According to DD-PBE0 on HSE06 geometries, Al on Zr's site next to N on O's site in monoclinic ZrO2 [P21/c] (charge +1, spin 1/2, on the O site with 3 Zr at a mean 2.09 Å, about C1 symmetry, nucleus: Zr with 7 O at 2.01 to 2.37 Å, 2.97 Å from the atom with the most spin) (remark: this charge is never the stable one; the isotropic part is numerically unsure by about 3 MHz; the isotropic part lacks core polarization) has an isotropic ⁹¹Zr hyperfine coupling a of -4.78 MHz.
According to PBEsol on HSE06 geometries, the Y_{Zr}–F_{O} center in ordered Hf0.5Zr0.5O2 [Pc] (polar orthorhombic phase, Hf and Zr in alternate (001) planes, charge -1, spin 1/2, on the O site with 1 Hf and 2 Zr at a mean 2.11 Å, about C1 symmetry, nucleus: Zr with 6 O at 2.11 to 2.40 Å and 1 F at 2.19 Å, with the most spin) (remark: hardly checked against measurements for such a metal; this charge is never the stable one; much of the isotropic part may be the PAW potential's error; the isotropic part is numerically unsure by about 3 MHz; the orbital term is left out, and may be large; the isotropic part lacks core polarization) has an isotropic ⁹¹Zr hyperfine coupling a of 51.6 MHz.